DFT results

The etch step (*O)SiF3 + HCOOH(g) → *OH + SiF3(OCHO)(g) (HCOOH breaking the last Si-O back bond; once the site has reacted with 2 HF) on amorphous SiO2 with 4.1 OH per nm² (at the Si that starts bonded to F at 1.56, F at 1.57, F at 1.57 and O at 1.60 Å, whose 1.60 Å bond breaks, 1.45 nm² cell) was studied in r²SCAN+rVV10 (remark: one patch of a glass that a learned potential made; one site of one small amorphous model; the saddle covers only a later part of the step; the surface is metastable, as it has a lower form), where its Si-O distance at the transition state (a bond that the reaction forms) equals 1.64 Å, its O-H distance at the transition state (a bond that the reaction forms) equals 0.98 Å, its oxygen–hydrogen separation in the transition state for the bond that breaks equals 1.80 angstrom and its silicon–oxygen separation in the transition state for the bond that breaks equals 2.31 angstrom.